Calculated properties

When rhombohedral CaSb2Te4 (No. 166) (wavelength: 850, thickness: 1500, diameter: 30, bias: 3, gap: HSE06, bands: hse06, electron mobility: 120, hole mobility: 36) is calculated with a device simulation on DFT inputs (remark: with an input set by hand), the μ_n (photodiode) is 120.0 cm²/(V s) and the mobility μ_p of holes in the photodiode material is 36.0 cm²/(V s).
We ran AMSET (on HSE06's bands) on cubic Mg2Si and found that its μ_n (photodiode) is 420.5 cm²/(V s) and its mobility μ_p of holes in the photodiode material is 200.5 cm²/(V s).